Formula, Symmetry, System, Method, Remark, Result
C2 Ge1 Si1, "C2/m, #12", under 6 GPa, PBE, -, N(E) within ~0.2 eV of EF 0.152 states/eV per atom
rutile RhO₂, -, uniaxial strain ε = +2.25% along [110], WC, -, N(E) within ~0.2 eV of EF 0.615 states/eV per atom
hcp Ru, "P6₃/mmc, #194", under 10 GPa, MS2, -, N(E) within ~0.2 eV of EF 0.752 states/eV per atom; mean Fermi speed 6.839 10⁵ m/s
Mo1 Nb1 S4, "P6̄m2, #187", -, PBE+D3(BJ), -, N(E) within ~0.2 eV of EF 0.428 states/eV per atom
Cu2 Si1, "P6₃/mmc, #194", under 6 GPa, r2SCAN+rVV10, -, N(E) within ~0.2 eV of EF 0.263 states/eV per atom
Heusler Ni₂MnSn, "Fm3̄m, #225", -, r2SCAN, -, N(E) within ~0.2 eV of EF 0.530 states/eV per atom; mean Fermi speed 5.582 10⁵ m/s; DOS spin polarization near EF -24.57 %; highest spin magnetic moment among all atomic sites 3.805 μ_B
NbWGe2Si2, Cm, -1% biaxial strain in the (001) plane, r2SCAN, -, N(E) within ~0.2 eV of EF 0.259 states/eV per atom
N2 Ti1 Zr1, "P4/mmm, #123", -, r2SCAN+rVV10, -, N(E) within ~0.2 eV of EF 0.394 states/eV per atom; mean Fermi speed 7.706 10⁵ m/s
Si4 Ti3 W1, "Pmm2, #25", uniaxial strain ε = -0.5% along [001], PBEsol, "doubtful: the average over energy may be far from the value at the Fermi level itself, and can even change the other way", N(E) within ~0.2 eV of EF 0.493 states/eV per atom
Cu1 O1, "P4₂/mmc, #131", -, RPBE, -, N(E) within ~0.2 eV of EF 0.572 states/eV per atom; mean Fermi speed 2.893 10⁵ m/s
Ge1 Si2 Sn1, "P3m1, #156", uniaxial strain ε = +1.5% along [112̄0], LDA, "doubtful: the k-mesh, or the interpolation on it, may be too coarse", N(E) within ~0.2 eV of EF 0.074 states/eV per atom
cubic BaPbO₃, "Pm3̄m, #221", -, PBE, doubtful, N(E) within ~0.2 eV of EF 0.116 states/eV per atom